Calculated properties

Calculations on those unreacted O-H bonds that were held in place (1 per cell) around the step O-H* + O-Hf(OH)3* → (O)2Hf(OH)2* + H2O (earlier: HfCl4 binds at O-H and loses Cl as HCl, then H2O replaces the grafted group's Cl with OH, releasing HCl (three times)) on amorphous SiO2 with 4.1 OH per nm² (1.5 nm² cell) with finite-field PBEsol (remark: not checked against measurements; one small patch, and a learned potential made the glass; each bond is taken as a local mode) yield a total stretching-mode intensity I_IR before the reaction step (surface-normal field) of 2 km/mol.
Calculations on those unreacted Si-H bonds that were held in place (9 per cell) around the step Cl* + H* → HCl(g) (at two top atoms that face each other across a trough (Ge-Cl and Ge-H)) on otherwise H-covered Si(110) (1.3 nm² cell) with finite-field PBEsol (remark: not checked against measurements; the product may have lower forms; each bond is taken as a local mode) yield a ΣI_IR of their stretches (after the step, E ∥ surface normal) of 66 km/mol.
Calculations on those unreacted N-H bonds that were held in place (15 per cell) around the step N-HfCl(NH2)2* + NH3 → N-Hf(NH2)3* + HCl (earlier: HfCl4 binds at N-H and loses Cl as HCl, then NH3 replaces the grafted group's Cl with NH2, releasing HCl (twice)) on β-Si3N4(0001) with 6.0 NH2/nm² and 6.0 NH/nm² (slab model with a cell area of 1.5 nm²) with finite-field PBEsol (remark: not checked against measurements; each bond is taken as a local mode) yield a total stretching-mode intensity I_IR before the reaction step (surface-normal field) of 166 km/mol.
Calculations on those unreacted Ge-H bonds that were held in place (2 per cell) around the step Si-H* + Hf(NMe2)4 → Si-Hf(NMe2)3* + HNMe2 on H-saturated Si0.5Ge0.5(100)-(2×1) with one H per dimerized surface atom (slab model with a cell area of 1.2 nm²) with finite-field PBEsol (remark: not checked against measurements; one random arrangement of the alloy; each bond is taken as a local mode) yield a total stretching-mode intensity I_IR before the reaction step (surface-normal field) of 49 km/mol.
With finite-field PBEsol, we obtain for those unreacted Ge-H bonds that were held in place (3 per cell) around the step O-H* + Hf(NMe2)4 → O-Hf(NMe2)3* + HNMe2 on Ge(100)-(2×1) with coadsorbed OH and H (one pair per dimer, all OH along one edge of the dimer row) (slab model with a cell area of 1.3 nm²) (remark: not checked against measurements; another conformer than in r2SCAN+rVV10; each bond is taken as a local mode) a total stretching-mode intensity I_IR before the reaction step (surface-normal field) of 56 km/mol.